Computed values

When WOCl4 adsorbed on Cl-terminated Si(100)-(2×1) with one Cl per dimer atom (coverage 0.85 per nm², intact) is calculated with HSE06-D3//r²SCAN+rVV10 (remark: not checked against measurements), the adsorption energy (negative if bound) is -0.58 eV.

When C2H4 adsorbed on Si-terminated ZrSi2(021) (axes c < a < b) is calculated with RPBE//rev-vdW-DF2 (remark: the same calculation in rev-vdW-DF2 missed its lab check), the adsorption energy (negative if bound) is -0.53 eV and the formation energy (against CH4(g) and H2(g)) is 1.90 eV.

We ran RPA@PBEsol//r²SCAN+rVV10 on AlMe2Cl adsorbed on amorphous SiO2 with 4.1 Si-CH3 per nm² (coverage 0.69 per nm², intact) (remark: not checked against measurements; one small patch, and a learned potential made the glass; counts from the monomer, though the vapour can be largely dimers) and found that its adsorption energy (negative if bound) is -0.81 eV.

We ran ωB97M-V//r²SCAN+rVV10 on WF6 adsorbate on a hydroxylated monoclinic HfO2(-111) surface with terminal and bridging OH coverages of 2.3 and 2.3 per nm², respectively (coverage 0.76 per nm², intact) (remark: not checked against measurements) and found that its adsorption energy (negative if bound) is -2.71 eV.